monoclinic (P21/c) Hf0.5Zr0.5O2 with Mg on 3.12% of the cation sites and compensating vacancies on 1.56% of the O sites, clamped to the polar phase's (111) plane at -2% biaxial strain, in its own lowest orientation, one quasi-random Zr16Hf15MgO63 cell; HSE06 on r2SCAN+rVV10 geometries (remark: not checked against measurements; the monoclinic phase is strongly distorted); energy relative to the polar Pca21 film -15.9 meV per formula unit